Calculated properties

At the PBE0 level, Nb replacing Sn in Cu$_{2}$ZnSnS$_{4}$ (space group Pmn2$_{1}$) (1/4 substitution) (remark: doubtful) shows a calculated maximum gap around the Fermi energy of 1.763 eV. At the HSE12s level, Ge replacing Si in MgLaRhSi$_{2}$ (space group I-4m2) (1/10 substitution) shows an electronic DOS in a window of about ±0.4 eV centered on the Fermi energy of 0.345 states/eV per atom. At the DFT-HSE06 level, a neutral Rb vacancy (next to 6 O and 3 Pt) in Rb2PdPtO4 (space group Pm) (32-atom cell, from the pure elements) (remark: doubtful: it includes the strain energy of another functional's geometry) shows a ΔE$_{f}$ of 3.39 eV. According to DFT-PBEsol, Mg replacing Al (site 4 of 4) in ordered Ga$_{0.5}$Al$_{0.5}$As$_{0.125}$Sb$_{0.875}$ (space group Cm) (1/12 substitution) has a ΔE$_{sub}$ of 0.19 eV. At the DFT (LDA) level, ZrMoTiSe$_{3}$Te$_{3}$ (space group Cm) shows a calculated E$_{g}$ of 0.00 eV. At the DFT-PBEsol level, the (001) surface plane of CaPbO$_{3}$ (space group Pnma) (5.7 Å thin film) shows a calculated minimum vertical band gap of 1.061 eV. At the rVV10 level, Bi substituting for Ge in GeS2 (space group P42/nmc) (1 in 8) shows a total magnetic moment per cell of 0.999 μ_B and a largest local spin magnetic moment μ$_{spin}$ of 0.138 μ_B. At the DFT-r2SCAN level, Se replacing Te in MnTe (space group I-4m2) (1/16 substitution) shows a total magnetic moment per cell of 0.000 μ_B and a largest local spin magnetic moment μ$_{spin}$ of 4.354 μ_B.